r²SCAN run on wz-AlN:Zn,Zr with 16.7% Zn and 16.7% Zr as percentages of all cation sites, (0001) film at +3% biaxial strain, one quasi-random Al32Zn8Zr8N48 cell, uniform polarization reversal through the layered hexagonal structure (remark: the same calculation in r2SCAN+rVV10 missed its lab check; real films switch at far lower fields) finished: intrinsic coercive field for forward switching, from the steepest slope of the energy path = 17.2 MV/cm, intrinsic switching field from the maximum slope of the energy path, backward = 16.5 MV/cm
GGA-PBEsol run on yttrium- and gadolinium-doped Pca2_1 ZrO2 with the two dopants on 3.12% and 3.12% of the cation sites respectively and 1.56% of the O sites vacant for charge compensation, stress-free, one quasi-random Zr30YGdO63 cell, uniform polarization reversal with the polar and spacer layers swapping roles (remark: the same calculation in r2SCAN+rVV10 missed its lab check; real films switch at far lower fields) finished: intrinsic coercive field for forward switching, from the steepest slope of the energy path = 7.5 MV/cm, intrinsic switching field from the maximum slope of the energy path, backward = 5.4 MV/cm
DFT-LDA run on wz-AlN:Mg,Hf with 16.7% Mg and 16.7% Hf as percentages of all cation sites, (0001) film at -3% biaxial strain, one quasi-random Al32Mg8Hf8N48 cell, uniform polarization reversal through the layered hexagonal structure (remark: the same calculation in r2SCAN+rVV10 missed its lab check; real films switch at far lower fields) finished: intrinsic coercive field for forward switching, from the steepest slope of the energy path = 37.1 MV/cm, intrinsic switching field from the maximum slope of the energy path, backward = 35.9 MV/cm
GGA-PBEsol run on wz-AlN:Zn,Zr with 8.33% Zn and 8.33% Zr as percentages of all cation sites, (0001) film at -3% biaxial strain, one quasi-random Al40Zn4Zr4N48 cell, uniform polarization reversal through the layered hexagonal structure (remark: the same calculation in r2SCAN+rVV10 missed its lab check; real films switch at far lower fields) finished: intrinsic coercive field for forward switching, from the steepest slope of the energy path = 44.1 MV/cm, intrinsic switching field from the maximum slope of the energy path, backward = 43.6 MV/cm
GGA-PBEsol run on wz-GaN:Be,Zr with 4.17% Be and 4.17% Zr as percentages of all cation sites, stress-free, one quasi-random Ga44Be2Zr2N48 cell, uniform polarization reversal through the layered hexagonal structure (remark: the same calculation in r2SCAN+rVV10 missed its lab check; real films switch at far lower fields) finished: intrinsic coercive field for forward switching, from the steepest slope of the energy path = 33.1 MV/cm, intrinsic switching field from the maximum slope of the energy path, backward = 32.6 MV/cm
r2SCAN+rVV10 run on AlN in the wurtzite structure with 2.08% C and 2.08% O anion substitution, stress-free, Al48CN46O cell, uniform polarization reversal through the layered hexagonal structure (remark: this method missed its lab check; real films switch at far lower fields) finished: intrinsic coercive field for forward switching, from the steepest slope of the energy path = 30.9 MV/cm, intrinsic switching field from the maximum slope of the energy path, backward = 30.9 MV/cm
GGA-PBEsol run on La-doped polar orthorhombic ZrO2 (Pca2₁) with La on 6.25% of cation sites and charge-compensating vacancies on 1.56% of O sites, (111) film at 0% biaxial strain, one quasi-random Zr30La2O63 cell, uniform polarization reversal with oxygen crossing the cation planes, through Pbcm (remark: the same calculation in r2SCAN+rVV10 missed its lab check; real films switch at far lower fields) finished: intrinsic coercive field for forward switching, from the steepest slope of the energy path = 15.2 MV/cm, intrinsic switching field from the maximum slope of the energy path, backward = 14.4 MV/cm
r2SCAN+rVV10 run on Si-substituted wurtzite AlN (cation-site fraction 6.25%) with compensating cation vacancies (cation-site fraction 2.08%), (0001) film at +1% biaxial strain, one quasi-random Al44Si3N48 cell, uniform polarization reversal through the layered hexagonal structure (remark: this method missed its lab check; real films switch at far lower fields) finished: intrinsic coercive field for forward switching, from the steepest slope of the energy path = 33.2 MV/cm, intrinsic switching field from the maximum slope of the energy path, backward = 33.2 MV/cm
GGA-PBEsol run on polar orthorhombic (Pca21) Hf0.5Zr0.5O2 with Ba on 6.25% of the cation sites and W on 6.25% of the cation sites, stress-free, one quasi-random Hf14Zr14Ba2W2O64 cell, uniform polarization reversal through the tetragonal structure (remark: the same calculation in r2SCAN+rVV10 missed its lab check; the tetragonal structure is distorted; real films switch at far lower fields) finished: intrinsic coercive field for forward switching, from the steepest slope of the energy path = 10.1 MV/cm, intrinsic switching field from the maximum slope of the energy path, backward = 11.9 MV/cm
r²SCAN run on Hf0.25Zr0.75O2 (Pca2₁) doped with Ti at 3.12% of the cation sublattice, stress-free, one quasi-random Zr24Hf7TiO64 cell, uniform polarization reversal with oxygen crossing the cation planes, through Pbcm (remark: the same calculation in r2SCAN+rVV10 missed its lab check; real films switch at far lower fields) finished: intrinsic coercive field for forward switching, from the steepest slope of the energy path = 14.7 MV/cm, intrinsic switching field from the maximum slope of the energy path, backward = 14.7 MV/cm
r²SCAN run on HfO2 (Pca2₁) doped with Sn at 6.25% of the cation sublattice, (001) film at 0% biaxial strain, one quasi-random Hf30Sn2O64 cell, uniform polarization reversal with oxygen crossing the cation planes, through Pbcm (remark: the same calculation in r2SCAN+rVV10 missed its lab check; real films switch at far lower fields) finished: intrinsic coercive field for forward switching, from the steepest slope of the energy path = 18.0 MV/cm, intrinsic switching field from the maximum slope of the energy path, backward = 18.0 MV/cm
r2SCAN+rVV10 run on wz-GaN:Sr,Si with 8.33% Sr and 8.33% Si as percentages of all cation sites, stress-free, one quasi-random Ga40Sr4Si4N48 cell, uniform polarization reversal through the layered hexagonal structure (remark: this method missed its lab check; real films switch at far lower fields) finished: intrinsic coercive field for forward switching, from the steepest slope of the energy path = 45.9 MV/cm, intrinsic switching field from the maximum slope of the energy path, backward = 48.3 MV/cm
r²SCAN run on polar orthorhombic (Pca21) HfO2 with Al on 3.12% of the cation sites and V on 3.12% of the cation sites, stress-free, one quasi-random Hf30AlVO64 cell, uniform polarization reversal with oxygen crossing the cation planes, through Pbcm (remark: the same calculation in r2SCAN+rVV10 missed its lab check; real films switch at far lower fields) finished: intrinsic coercive field for forward switching, from the steepest slope of the energy path = 16.1 MV/cm, intrinsic switching field from the maximum slope of the energy path, backward = 16.9 MV/cm
GGA-PBEsol run on wurtzite AlN in which Ca replaces 2.08% of the cations and O replaces 2.08% of the anions, stress-free, one quasi-random Al47CaN47O cell, uniform polarization reversal through the layered hexagonal structure (remark: the same calculation in r2SCAN+rVV10 missed its lab check; real films switch at far lower fields) finished: intrinsic coercive field for forward switching, from the steepest slope of the energy path = 26.5 MV/cm, intrinsic switching field from the maximum slope of the energy path, backward = 26.6 MV/cm
r²SCAN run on polar orthorhombic (Pca21) ZrO2 with Ba on 6.25% of the cation sites and Ta on 12.5% of the cation sites, stress-free, one quasi-random Zr26Ta4Ba2O64 cell, uniform polarization reversal through the tetragonal structure (remark: the same calculation in r2SCAN+rVV10 missed its lab check; real films switch at far lower fields) finished: intrinsic coercive field for forward switching, from the steepest slope of the energy path = 8.6 MV/cm, intrinsic switching field from the maximum slope of the energy path, backward = 10.7 MV/cm
r²SCAN run on La-doped polar orthorhombic HfO2 (Pca2₁) with La on 6.25% of cation sites and charge-compensating vacancies on 1.56% of O sites, (001) film at -2% biaxial strain, one quasi-random Hf30La2O63 cell, uniform polarization reversal through the tetragonal structure (remark: the same calculation in r2SCAN+rVV10 missed its lab check; the tetragonal structure is distorted; real films switch at far lower fields) finished: intrinsic coercive field for forward switching, from the steepest slope of the energy path = 22.1 MV/cm, intrinsic switching field from the maximum slope of the energy path, backward = 8.1 MV/cm
r²SCAN run on Pca2₁ ZrO2 with 6.25% La on cation sites and 3.12% F on anion sites, stress-free, one quasi-random Zr30La2O62F2 cell, uniform polarization reversal through the tetragonal structure (remark: the same calculation in r2SCAN+rVV10 missed its lab check; real films switch at far lower fields) finished: intrinsic coercive field for forward switching, from the steepest slope of the energy path = 7.8 MV/cm, intrinsic switching field from the maximum slope of the energy path, backward = 6.7 MV/cm
r2SCAN+rVV10 run on polar orthorhombic (Pca21) HfO2 with Gd on 6.25% of the cation sites and compensating vacancies on 1.56% of the O sites, (001) film at +1% biaxial strain, one quasi-random Hf30Gd2O63 cell, uniform polarization reversal with oxygen crossing the cation planes, through Pbcm (remark: this method missed its lab check; real films switch at far lower fields) finished: intrinsic coercive field for forward switching, from the steepest slope of the energy path = 17.9 MV/cm, intrinsic switching field from the maximum slope of the energy path, backward = 17.5 MV/cm
GGA-PBEsol run on In-doped polar orthorhombic ZrO2 (Pca2₁) with In on 6.25% of cation sites and charge-compensating vacancies on 1.56% of O sites, (111) film at -2% biaxial strain, one quasi-random Zr30In2O63 cell, uniform polarization reversal with oxygen crossing the cation planes, through Pbcm (remark: the same calculation in r2SCAN+rVV10 missed its lab check; real films switch at far lower fields) finished: intrinsic coercive field for forward switching, from the steepest slope of the energy path = 17.2 MV/cm, intrinsic switching field from the maximum slope of the energy path, backward = 14.2 MV/cm
GGA-PBEsol run on wz-ZnO:Li,Y with 8.33% Li and 8.33% Y as percentages of all cation sites, stress-free, one quasi-random Zn40Li4Y4O48 cell, uniform polarization reversal through the layered hexagonal structure (remark: the same calculation in r2SCAN+rVV10 missed its lab check; real films switch at far lower fields) finished: intrinsic coercive field for forward switching, from the steepest slope of the energy path = 11.5 MV/cm, intrinsic switching field from the maximum slope of the energy path, backward = 12.0 MV/cm
r2SCAN+rVV10 run on Er-doped polar orthorhombic ZrO2 (Pca2₁) with Er on 6.25% of cation sites and charge-compensating vacancies on 1.56% of O sites, (111) film at -2% biaxial strain, one quasi-random Zr30Er2O63 cell, uniform polarization reversal with the polar and spacer layers swapping roles (remark: this method missed its lab check; real films switch at far lower fields) finished: intrinsic coercive field for forward switching, from the steepest slope of the energy path = 8.4 MV/cm, intrinsic switching field from the maximum slope of the energy path, backward = 5.6 MV/cm
r2SCAN+rVV10 run on polar orthorhombic (Pca21) HfO2 with Ba on 3.12% of the cation sites and W on 3.12% of the cation sites, stress-free, one quasi-random Hf30BaWO64 cell, uniform polarization reversal with the polar and spacer layers swapping roles (remark: this method missed its lab check; real films switch at far lower fields) finished: intrinsic coercive field for forward switching, from the steepest slope of the energy path = 10.2 MV/cm, intrinsic switching field from the maximum slope of the energy path, backward = 11.8 MV/cm
r2SCAN+rVV10 run on Zr-substituted wurtzite ZnO (cation-site fraction 2.08%) with compensating cation vacancies (cation-site fraction 2.08%), stress-free, one quasi-random Zn46ZrO48 cell, uniform polarization reversal through the layered hexagonal structure (remark: this method missed its lab check; real films switch at far lower fields) finished: intrinsic coercive field for forward switching, from the steepest slope of the energy path = 13.8 MV/cm, intrinsic switching field from the maximum slope of the energy path, backward = 14.3 MV/cm
DFT-LDA run on Nd-doped polar orthorhombic HfO2 (Pca2₁) with Nd on 6.25% of cation sites and charge-compensating vacancies on 1.56% of O sites, (111) film at -2% biaxial strain, one quasi-random Hf30Nd2O63 cell, uniform polarization reversal with oxygen crossing the cation planes, through Pbcm (remark: the same calculation in r2SCAN+rVV10 missed its lab check; real films switch at far lower fields) finished: intrinsic coercive field for forward switching, from the steepest slope of the energy path = 15.8 MV/cm, intrinsic switching field from the maximum slope of the energy path, backward = 17.0 MV/cm